Q: What does HSE06 give for Cu₂Mg₂CdTe₄ (P3̄m1)?
A: The calculated bandgap is 0.54 eV.

Task: estimate the HSE06+D3 result for W₂Se₇ (P3).
Answer: calculated bandgap 1.72 eV

Task: estimate the r2SCAN+rVV10 result for Na2B14P2O5N14H2 (P-1).
Answer: formation energy from the elements -1.53 eV per atom

Task: estimate the full matrix elements in PBEsol, on HSE06's bands result for vanadyl phosphate (P4/n) (carriers: holes).
Answer: hole mobility calculated with full matrix elements 1 cm2/V·s

Task: estimate the HSE06 result for ordered Zr₀.₂₅Ti₀.₇₅O₂ (Pc).
Answer: calculated smallest valence-to-conduction band separation at the same k-point 4.20 eV, calculated band gap including spin-orbit coupling 4.20 eV, volumetric mass density 4.48 g/cc and E_compound − E_competing phases 36 meV/atom

Q: What does r2SCAN+D4 give for GeSi₂As (P3̄m1)?
A: The formation energy from the elements is -0.02 eV per atom.

Q: What does HSE06 give for Ba₂SrWO₆ (P2₁/c)?
A: The calculated smallest valence-to-conduction band separation at the same k-point is 4.53 eV, the calculated band gap including spin-orbit coupling is 4.43 eV, the volumetric mass density is 6.75 g/cc and the E_compound − E_competing phases is -37 meV/atom.

Q: What does r2SCAN+rVV10 give for InAlP2 (Pmn21)?
A: The volumetric mass density is 3.71 g/cc, the E_compound − E_competing phases is 10 meV/atom and the E_coh per atom is 3.90 eV per atom.

Q: What does r2SCAN give for AlReO₄ (C2/m)?
A: The average volume per atom is 9.7 Å^3/atom.

Q: What does r2SCAN give for WRe₃C₂ (P6̄m2)?
A: The magnetic moment per atom is 0.00 μ_B/atom.

Q: What does r2SCAN give for YZr₂B₆ (P6/mmm)?
A: The bulk elastic modulus is 215 GPa.

Q: What does r2SCAN+rVV10 give for ordered CdSe₁.₅S₀.₅ (Pm)?
A: The formation energy from the elements is -0.42 eV per atom.

Q: What does r2SCAN give for ordered In₁.₅Al₀.₅O₃ (R3̄)?
A: The volumetric mass density is 6.57 g/cc, the E_compound − E_competing phases is 25 meV/atom and the E_coh per atom is 4.96 eV per atom.

Q: What does r2SCAN give for B2 MgAg (Pm-3m)?
A: The ρ(300 K) is 3.7 μΩ cm.
As measured, it has a resistivity of 4.873 μΩ cm.

Task: estimate the r2SCAN+U result for LaCu2O4 (C2/m).
Answer: E_compound − E_competing phases 40 meV/atom

Task: estimate the Ziman's formula (on r2SCAN's electron-phonon coupling, with PBEsol's spin-orbit correction) result for Ta₃B₂ (Cmmm) (spin-orbit: if heavy).
Answer: d ln ρe-ph/dT at room temperature (r2SCAN, SOC-corrected where applicable) 0.408 % per K

Task: estimate the PBEsol result for CoNi2Si6 (Immm).
Answer: e-ph-limited resistivity at room temperature, minimised over current direction 6.76 μΩ cm, ρ_max/ρ_min over crystal directions 1.03, phonon contribution to the electrical resistivity at 77 K (Ziman formula) 0.64 μΩ cm, relative temperature coefficient of the electron-phonon resistivity, d(ln ρ)/dT, at room temperature 0.418 % per K, Drude transport lifetime τtr at room temperature 27.3 fs and unscreened plasma energy ħω_p calculated with the PBEsol functional 5.11 eV

Q: What does strained cells' stresses (r2SCAN) give for NaCu₇Ti₂Se₈ (F4̄3m) (temperature: 300, bands: hse06, carriers: electrons, doping: 19)?
A: The input longitudinal modulus for the AMSET calculation is 84 GPa.

Q: What does r2SCAN+U give for copper gallium oxide (I4̄m2)?
A: The volumetric mass density is 5.07 g/cc and the E_compound − E_competing phases is 126 meV/atom.
In experiments on CuGaO2 (R-3m), the density is 6.034 g/cm³ (X-ray).

Task: estimate the r2SCAN result for a (112̄1)-oriented surface of Nb₉Ge₂Sb (P3̄c1).
Answer: surface energy σ 2.10 J/m^2

Task: estimate the r2SCAN+rVV10 result for LiAgGaAlO₄ (Pc).
Answer: electron DOS mass 0.40 m0, density of states effective mass of holes mdh 2.89 m0, closest approach in energy of the next band to the lowest conduction band in the vicinity of the CBM 3.78 eV, minimum directional electron effective mass 0.37 m0, largest principal value of the conduction-band effective mass tensor 0.44 m0 and energy separation between the CBM and the opposite-spin conduction band edge 0.00 eV

Task: estimate the r2SCAN+rVV10 result for Pd2Bi3 (I4/mmm).
Answer: magnetic moment per atom 0.00 μ_B/atom

Q: What does r2SCAN give for Ba₂SrAu₂Al₂O₅ (I4/mmm)?
A: The modulus of rigidity is 44 GPa and the Young's modulus is 115 GPa.

Q: What does r2SCAN, with independent particles give for T′-La₂PdO₄ (I4/mmm)?
A: The film extinction coefficient at 193 nm is 1.05 and the film RI at 193 nm is 2.25.